Simulation summary

We ran ωB97M-V//ωB97X-D3(BJ) on the gas-phase dissociation MoO2Cl2(OMe2) → MoO2Cl2 + Me2O (remark: not checked against measurements) and found that its bond dissociation energy at 0 K is 0.48 eV. When the dissociation of Si3H8 into SiH(SiH3)2 and H in the gas phase is calculated with PBE0-D3(BJ)//ωB97X-D3(BJ) (remark: not checked against measurements), the bond dissociation energy at 0 K is 3.48 eV. When the InF(OH) + OH dissociation channel of the isolated InF(OH)2 molecule is calculated with ωB97M-V//ωB97X-D3(BJ) (remark: not checked against measurements), the bond dissociation energy at 0 K is 3.47 eV. When the gas-phase dissociation AlMeBr2 → AlMeBr + Br is calculated with CCSD(T)//ωB97X-D3(BJ) (remark: not checked against measurements), the bond dissociation energy at 0 K is 4.37 eV. When the gas-phase dissociation RhH(chd) → Rh(chd) + H (chd: 1,3-cyclohexadiene) is calculated with B2GP-PLYP-D3(BJ)//ωB97X-D3(BJ) (remark: not checked against measurements), the bond dissociation energy at 0 K is 3.09 eV. We ran r²SCAN-D4//ωB97X-D3(BJ) on the gas-phase dissociation GeOF → GeO + F (remark: not checked against measurements) and found that its bond dissociation energy at 0 K is 2.85 eV. We ran PBE0-D3(BJ)//ωB97X-D3(BJ) on the gas-phase dissociation GaMe(NMe2)2 → GaMe(NMe2) + NMe2 (remark: not checked against measurements) and found that its bond dissociation energy at 0 K is 3.04 eV. When the dissociation of RuH2(CO) into RuH(CO) and H in the gas phase is calculated with CCSD(T)//ωB97X-D3(BJ) (remark: not checked against measurements), the bond dissociation energy at 0 K is 2.97 eV. When the gas-phase dissociation TiCl2(NMe2)2 → TiCl(NMe2)2 + Cl is calculated with ωB97M-V//ωB97X-D3(BJ) (remark: not checked against measurements), the bond dissociation energy at 0 K is 4.38 eV. We ran PBE0-D3(BJ)//ωB97X-D3(BJ) on the gas-phase dissociation SiCl4 → SiCl3 + Cl (remark: not checked against measurements) and found that its bond dissociation energy at 0 K is 4.55 eV. When the gas-phase dissociation Si(OH)2(OMe) → Si(OH)(OMe) + OH is calculated with B2GP-PLYP-D3(BJ)//ωB97X-D3(BJ) (remark: not checked against measurements), the bond dissociation energy at 0 K is 3.40 eV. We ran CCSD(T)//ωB97X-D3(BJ) on the gas-phase dissociation ZrF(OH)2 → Zr(OH)2 + F (remark: not checked against measurements; a ground state's spin is unsure) and found that its bond dissociation energy at 0 K is 7.01 eV. When the gas-phase dissociation ZrCl2(OiPr) → ZrCl(OiPr) + Cl is calculated with B2GP-PLYP-D3(BJ)//ωB97X-D3(BJ) (remark: not checked against measurements; a ground state's spin is unsure), the bond dissociation energy at 0 K is 5.43 eV. We ran r²SCAN-D4//ωB97X-D3(BJ) on the dissociation of MoO(NH2)2 into Mo(NH2)2 and O in the gas phase (remark: not checked against measurements; a ground state's spin is unsure) and found that its bond dissociation energy at 0 K is 6.57 eV. When the gas-phase dissociation SiHMe(OEt) → SiMe(OEt) + H is calculated with B2GP-PLYP-D3(BJ)//ωB97X-D3(BJ) (remark: not checked against measurements), the bond dissociation energy at 0 K is 2.26 eV. We ran ωB97M-V//ωB97X-D3(BJ) on the gas-phase dissociation Ti(SiMe3)Cl3 → TiCl3 + SiMe3 (remark: not checked against measurements) and found that its bond dissociation energy at 0 K is 1.90 eV. When the gas-phase dissociation TaCl5(NCMe) → TaCl4(NCMe) + Cl (NCMe: acetonitrile) is calculated with PBE0-D3(BJ)//ωB97X-D3(BJ) (remark: not checked against measurements), the bond dissociation energy at 0 K is 3.57 eV. When the dissociation of ZrO(OH) into Zr(OH) and O in the gas phase is calculated with B2GP-PLYP-D3(BJ)//ωB97X-D3(BJ) (remark: not checked against measurements; spin-contaminated), the bond dissociation energy at 0 K is 7.85 eV. We ran B2GP-PLYP-D3(BJ)//ωB97X-D3(BJ) on the dissociation of WF2Cl into WF2 and Cl in the gas phase (remark: not checked against measurements; a ground state's spin is unsure) and found that its bond dissociation energy at 0 K is 3.93 eV. We ran CCSD(T)//ωB97X-D3(BJ) on the gas-phase dissociation POF → PO + F (remark: not checked against measurements) and found that its bond dissociation energy at 0 K is 5.59 eV. When homolytic cleavage of the Se–I bond in gaseous SeI is calculated with ωB97M-V//ωB97X-D3(BJ) (remark: not checked against measurements), the bond dissociation energy at 0 K is 1.87 eV. We ran ωB97M-V//ωB97X-D3(BJ) on the dissociation of AsH2(NCO) into AsH(NCO) and H in the gas phase (remark: not checked against measurements) and found that its bond dissociation energy at 0 K is 2.90 eV. When the gas-phase dissociation Ir(allyl)(CO)2 → Ir(CO)2 + allyl is calculated with B2GP-PLYP-D3(BJ)//ωB97X-D3(BJ) (remark: not checked against measurements), the bond dissociation energy at 0 K is 3.66 eV. We ran PBE0-D3(BJ)//ωB97X-D3(BJ) on the dissociation of MoCl2I into MoCl2 and I in the gas phase (remark: not checked against measurements) and found that its bond dissociation energy at 0 K is 2.67 eV.